PBEsol+D3(BJ) predicts that neutral antisite gallium on the phosphorus sublattice (next to 1 Ga and 3 In) in Ga<sub>2</sub>InP<sub>3</sub> (space group Pmn2<sub>1</sub>, no. 31) (24-atom cell, from the pure elements) (remark: doubtful: it includes the strain energy of another functional's geometry) has a defect formation energy of 2.07 eV.
SevenNet-l3i5 (machine-learned potential) predicts that the neutral phosphorus vacancy in CoPSrZn (space group P4/nmm, no. 129) (32-atom cell, from the pure elements) has a defect formation energy of 2.83 eV.
HSE06 predicts that a neutral Ba interstitial in Ba2AuP (space group R-3m) (28-atom cell, from the pure elements) (remark: doubtful: it includes the strain energy of another functional's geometry) has a defect formation energy of 1.28 eV.
MS-B86bl predicts that a neutral Y-on-Ca antisite in Ca2YAu3 (space group Cmmm) (24-atom cell, from the pure elements) (remark: doubtful: it includes the strain energy of another functional's geometry) has a defect formation energy of -0.48 eV.
HSE06 predicts that a neutral V vacancy (13-fold site) in V6Ge2P (space group P31m) (27-atom cell, from the pure elements) (remark: doubtful: it includes the strain energy of another functional's geometry) has a defect formation energy of 2.28 eV.
rVV10 gives the neutral tellurium vacancy (site 1 of 2) in Ga<sub>2</sub>In<sub>2</sub>Se<sub>3</sub>Te (space group P3m1, no. 156) (48-atom cell, from the pure elements) a defect formation energy of 2.09 eV.
mBEEF predicts that a neutral Sr vacancy (12-fold site) in Ba5Sr5Mg2 (space group C2/m) (36-atom cell, from the pure elements) (remark: doubtful: it includes the strain energy of another functional's geometry) has a defect formation energy of 0.89 eV.
PBEsol predicts that neutral antisite platinum on the iron sublattice (site 2 of 3) in Fe<sub>5</sub>PdPt<sub>4</sub> (space group C2/m, no. 12) (30-atom cell, from the pure elements) has a defect formation energy of 0.10 eV.
PET-OMat-S (machine-learned potential) gives neutral antisite molybdenum on the tungsten sublattice (next to 8 W) in Mo<sub>2</sub>TaW<sub>5</sub> (space group I4/mmm, no. 139) (32-atom cell, from the pure elements) a defect formation energy of 0.00 eV.
PET-MAD-S 1.6 (machine-learned potential) gives the neutral gold vacancy (13-fold site) in Au<sub>3</sub>Ni (space group P4/mmm, no. 123) (32-atom cell, Au-rich) a defect formation energy of 1.21 eV.
r²SCAN gives neutral antisite palladium on the yttrium sublattice in Ga<sub>2</sub>PdY (space group Cmcm, no. 63) (32-atom cell, from the pure elements) a defect formation energy of 2.40 eV.
PBEsol gives the neutral magnesium vacancy in Cu<sub>2</sub>MgRh (space group P4/mmm, no. 123) (32-atom cell, from the pure elements) a defect formation energy of 2.81 eV.